## Y2AgSi (space group Fm-3m)
PET-OMAD-S (machine-learned potential) results
remark: without LO-TO splitting
top optical phonon: 229 cm-1

## Ti4LiCu (space group Cmmm), lattice parameters set to Zr4LiCu values
DFT-r2SCAN results
remark: without LO-TO splitting
top optical phonon: 350 cm-1

## MgTeO4 (space group I-4)
revTPSS results
energy of formation: -1.43 eV/atom

## Na2MnSnI6 (space group R3)
PET-OMat-S (machine-learned potential) results
shear modulus (Hill average): 6.93 GPa
Young's modulus (Hill average): 18.43 GPa
elastic constant C11: 26.60 GPa
elastic constant C12: 12.88 GPa
elastic constant C13: 13.71 GPa
elastic constant C33: 27.54 GPa

## InAl3P3Sb (space group P3m1)
SevenNet-0 (machine-learned potential) results
volume: 24.1 Å³/atom

## MgNbGa2 (space group P4/mmm)
DFT-r2SCAN results
volume: 16.5 Å³/atom

## Sn6SiO8 (space group F-43m), sheared by +1.12% between the [110] and [001] axes
DFT-PBEsol results
energy relative to the unstrained cell: 0.192 meV/atom
shear stress: 0.312 GPa

## LiZn2AlO4 (space group I-42m)
DFT-HSE06 results
computed smallest direct gap: 4.333 eV